DFT results

compound; space group; system; experimental value; functional; remark; result
Mn2CoGe; F-43m; Ga substituting for Co, 1 in 8; -; PBEsol; doubtful; "DOS within ~0.4 eV of EF 0.786 states/eV per atom; spin polarization near the Fermi level 64.95 %; total spin magnetic moment of the cell 24 Bohr magnetons; largest single-site spin moment (m_max) 2.665 Bohr magnetons"
Co2AlGe; P4/mmm, tetragonal; silicon at the germanium position (SiGe), 1/8 substitution; -; PBEsol; -; DOS within ~0.4 eV of EF 0.565 states/eV per atom
UFe6Ge6; P6/mmm, hexagonal; silicon at the germanium position (SiGe) (site 3 of 3), 16.7% Si doping; -; PBEsol; -; largest single-site spin moment (m_max) 1.362 Bohr magnetons
ordered Cd0.25Hg0.25Zn0.5S; Pm, monoclinic; neutral cadmium-on-zinc antisite defect (CdZn) (site 2 of 2), supercell of 32 atoms; -; HSE06; -; "mean outward relaxation of the nearest neighbours around the defect 0.148 Å; maximum atomic displacement in the host lattice 0.159 Å"
CsYMnBr6(11-20) slab; P312, trigonal; film thickness 3.5 Å; -; EV93; -; largest single-site spin moment (m_max) 4.399 Bohr magnetons
PtPd2Te3Se3; R3, rhombohedral; -; -; r2SCAN+rVV10; -; formation energy -0.37 eV/atom
Cs2OsCl6; Fm-3m; -; -; PBEsol; -; "c44 7.54 GPa; largest single-site spin moment (m_max) 1.415 Bohr magnetons; Voigt-Reuss-Hill Poisson ratio ν_VRH 0.277; longitudinal wave velocity of the polycrystalline aggregate 2.184 km s⁻¹; transverse elastic wave velocity in the polycrystal 1.212 km s⁻¹; Debye temperature (elastic) 130.9 K"
SrIn2P2; R-3m, rhombohedral; zinc at the indium position (ZnIn), 1/14 substitution; -; PBEsol; doubtful; ΔE_sub 0.30 eV
Mg4WTe3O16; C2, monoclinic; -; -; r2SCAN; doubtful; hole eff. mass (directional harmonic avg.) 8.050 mₑ
AlB2P2As(100) slab; C2, monoclinic; film thickness 15.4 Å; -; HSE12s+SOC; -; computed direct gap Eg,dir 1.116 eV
D022 tantalum trialuminide; I4/mmm, tetragonal; lithium at the tantalum position (LiTa), 1/9 substitution; -; LDA; -; DOS within ~0.4 eV of EF 0.219 states/eV per atom
rutile GeO2; P42/mnm; -; band gap = 4.68 eV (rutile); r2SCAN+D3(BJ); -; "computed largest Eg near the Fermi energy 2.435 eV; computed HOMO-LUMO gap 2.435 eV"
Ta2NbWC3; R3m, rhombohedral; chromium at the niobium position (CrNb), 1/4 substitution; -; MACE-MPA-0 (machine-learned potential); -; ΔE_sub 1.36 eV
orthorhombic PtSi; Pnma; Pb substituting for Si, 12.5% Pb; -; GAM; -; DOS within ~0.4 eV of EF 0.259 states/eV per atom
ordered PbSn3Se2.5S1.5; Cm, monoclinic; -; -; LDA; doubtful: it includes the strain energy of another functional's geometry; formation energy -0.46 eV/atom
2H epsilon-gallium selenide; -; cadmium at the selenium position (CdSe) (site 2 of 2), 1/16 substitution; -; r2SCAN+D3(BJ); doubtful; ΔE_sub 3.22 eV